DFT results

- polar orthorhombic (Pca21) ZrO2 with Si on 12.5% of the cation sites, with the dopants filling adjacent cation planes in turn, normal to the polar phase's a axis, stress-free, Zr28Si4O64 cell: r2SCAN+rVV10 theoretical density 5.800 g/cc, effective polar vibrational mode frequency 292 cm^-1
- amorphous In-Ga oxide (In:Ga = 1:1), O atom (neighbours Ga at 1.84 Å (which has 4 O), In at 2.03 Å (5 O), In at 2.21 Å (6 O)), defect-free, quenched sample 2, rearranged to a lower form, 1 eV broadening, energy scale calibrated to ZnO's measured peak: r2SCAN with a full core hole (remark: such values missed their lab check; a learned potential made the glass) oxygen K-edge XAS onset (0.25 Mb cross-section threshold) 531.79 eV, center of gravity of the O K-edge absorption from 528 to 548 eV 538.29 eV, E_peak (O K-edge XAS, peak 1 of 2) 535.4 eV, energy of the 2nd of 2 maxima in the oxygen K-edge X-ray absorption spectrum 544.8 eV
- antipolar Pbca phase of ZrO2 with Pb substituted on 6.25% of the cation sites and 3.12% of the O sites vacant for charge compensation, no applied stress, one SQS realization with cell contents Zr30Pb2O62: PBEsol (remark: not checked against measurements) relative energy (polar Pca2_1 phase = 0) -11.6 meV per formula unit
- Cu5K2Te5 (Cmcm), r2SCAN-relaxed structure, a < b < c: HSE06 (remark: without dispersion, so weakly bound layers or chains may lie too far apart) G/A (ballistic) across (001) 0.0503 ×10¹⁵ S/m², G/A (ballistic) across (100) 0.275 ×10¹⁵ S/m², G/A (ballistic) across (010) 0.0135 ×10¹⁵ S/m², G/A (ballistic) across (110) 0.267 ×10¹⁵ S/m², G/A (ballistic) across (101) 0.269 ×10¹⁵ S/m², G/A (ballistic) across (011) 0.0356 ×10¹⁵ S/m²
- amorphous Si3N4 with surface densities of 4.3 NH2 and 4.3 NH per nm², reaction [C2H4S2]H* + MoO2Cl2 → [C2H4S2]MoO2Cl* + HCl at a full inhibitor layer of 1,2-ethanedithiol (bound by ethanedithiol + NH2* → C2H5S2* + NH3; 3.4 per nm²), less one molecule per cell,, supercell area 1.16 nm², p_gas = 10 Pa: transition-state theory on r2SCAN+rVV10 (remark: not checked against measurements; its edge-sharing tetrahedra may be unusually reactive; one patch of a glass that a learned potential made; the reference layer relaxed to a lower form; the slab has a lower form; with estimated vibrations) log10 of net reaction events per site per second at 250 °C, disregarding competing reactions -1.7, log10 of net reaction events per site per second at 400 °C, disregarding competing reactions -1.4, log10 of net reaction events per site per second at 550 °C, disregarding competing reactions -1.2
- dangling bond of Si3≡Si• type near the Si(001)/HfSiO4 interface, 0.6 Å inside the Si from interface 2, where its bottom (001) surface meets HfSiO4: TASK (remark: one site in one model; shallow levels aren't counted) ground-state charge state in the p-type limit (EF at the Si VBM) 0.00 e, defect charge state with the Fermi level at the Si conduction band edge -1 e
- alpha-cristobalite SiO2 (101) surface carrying 4.9 × 10¹⁴ single silanols/cm², band of the rock of CH3 bonded to N (mixed with the antisymmetric N-C stretch of CH3 bonded to N; the 4th highest in wavenumber of 4 such; one mode per cell) at the reacting site after the step O-H* + SiMe2(NMe2)2 → O-SiMe2(NMe2)* + HNMe2, supercell cross-section 1.6 nm²: r2SCAN+rVV10 (remark: not checked against measurements; the product may have lower forms) surface-normal component of the infrared intensity per cell 9.1 km/mol
- an SnS-type monolayer of SnTe, at -2% biaxial strain, uniform polarization reversal at fixed lattice, s is the path length over all atoms: r2SCAN+rVV10 (remark: not checked against measurements) polar shift of the metal sublattice along the armchair (AC) direction at s = 0.03 Å 0.08 angstrom, polar shift of the metal sublattice along the armchair (AC) direction at s = 0.06 Å 0.06 angstrom, polar shift of the metal sublattice along the armchair (AC) direction at s = 0.08 Å 0.04 angstrom, polar shift of the metal sublattice along the armchair (AC) direction at s = 0.11 Å 0.01 angstrom, polar shift of the metal sublattice along the armchair (AC) direction at s = 0.15 Å 0.00 angstrom